Calculated properties

| Formula | Symmetry | Case | Theory | Remark | E_f [eV] |
|---|---|---|---|---|---|
| hexagonal BaZnGa | No. 194 | neutral gallium monovacancy (V_{Ga}), 24-atom cell, from the pure elements | r²SCAN+SOC | - | 1.2 |
| monoclinic Ca3Au2Zn9 | No. 12 | neutral zinc monovacancy (V_{Zn}) (9-fold site), 28-atom cell, from the pure elements | r2SCAN | - | 0.8 |
| La2Ru2GeSi | P4mm | neutral Ru vacancy, 24-atom cell, from the pure elements | optB88-vdW | doubtful: it includes the strain energy of another functional's geometry | 1.5 |
| tetragonal TiWCo3Al3 | No. 115 | neutral cobalt monovacancy (V_{Co}) (next to 4 Al, 4 Co and 4 W), 32-atom cell, from the pure elements | PBEsol | doubtful | 2.0 |